{"compound": "initially bare Al(110), then modified (added F: 2.2 per nm²)", "system": "recoil ejection of F from the surface, kick along the outward normal to the F atom, which has 1 F-Al bond to the surface and is outermost, 0.90 nm² cell at 0 K, one trajectory after a recoil of 7.01 eV", "method": "r2SCAN molecular dynamics", "peak pull-back force F_max(F) [eV/Å]": 3.67, "vertical distance risen by F at the point of strongest force [Å]": 0.36, "off-normal flight angle at the point of F escape [degrees]": 0, "parallel kinetic energy E_∥ of F on clearing the surface [eV]": 0.00, "kinetic energy in the slab upon escape of the fluorine atom [eV]": 0.16, "maximum atomic displacement in the slab as the F atom clears the surface [Å]": 0.78}